Calculations on an O atom (bonded to 2 In and 1 Ga; 3.73 Å from the defect) at an O vacancy holding one H (charge -1; as H on metal; the missing O was bonded to 3 In; nearest metals In at 1.4 Å, In at 2.1 Å, In at 2.3 Å, Zn at 2.9 Å and Zn at 3.3 Å) in amorphous mixed oxide of indium, gallium and zinc in the atomic proportions 4:2:3 with r²SCAN (remark: not checked against measurements; a learned potential made the glass; it may ionize in a larger cell; metals trap two of the electrons, and in HSE06 such forms are almost never as stable as charge +1; without the cell's charged background, about 0.2 eV higher per unit of positive charge; with the core hole its sign may differ) yield an initial-state O 1s binding-energy shift (relative to its element's mean in the defect-free film) of -0.36 eV and an initial-state O 1s binding-energy shift (relative to the same atom without the defect) of -0.34 eV.